DFT results

- pristine Al(111), surface Al atom (bonded to 6 Al, and to Br of the adsorbate; 0.3 Å above the adsorbate-free surface's top heavy atom) beside reacted HBr (split into Br (on Al) and H (on Al)), surface coverage 0.91 nm⁻²: RPBE ΔSCF on r2SCAN+rVV10 geometries (remark: its lab check passed, but had no case like this; other products may be lower) Al 2p3/2 binding energy (referenced to the Fermi level, calibrated to one measured line) 72.98 eV, Al 2p3/2 CLS relative to the substrate component 0.34 eV
- CH3CC adsorbed on Mo(111): RPBE//rev-vdW-DF2 (remark: the same calculation in rev-vdW-DF2 missed its lab check) formation energy (reference species: CH4(g), H2(g)) 3.02 eV
- aqueous [VF4(H2O)2]⁻, octahedral, triplet: ωB97M-V/SMD//B3LYP-D4 with no outer waters HOMO energy level (E_HOMO) -8.469 eV, ε_LUMO (orbital may be diffuse) 0.731 eV, solvation energy ΔE_solv in implicit solvent -370.7 kJ/mol, dipole moment about the center of mass 13.82 D
- tetragonal (P42/nmc) HfO2 with Al on 6.25% of the cation sites and compensating vacancies on 1.56% of the O sites, clamped to the polar phase's (111) plane at -1% biaxial strain, in its own lowest orientation, one quasi-random Hf30Al2O63 cell: r2SCAN+rVV10 (remark: this method missed its lab check; the tetragonal cell is distorted, and is tetragonal only on average) direction-averaged clamped-strain static permittivity 26.3, out-of-plane static dielectric constant (constant strain, fourfold axis ~55° from the surface normal) 27.7, ε_min^S (static, smallest principal value) 19.6, median principal value of the static relative permittivity tensor, constant strain 26.6, highest principal static k value at fixed strain 32.7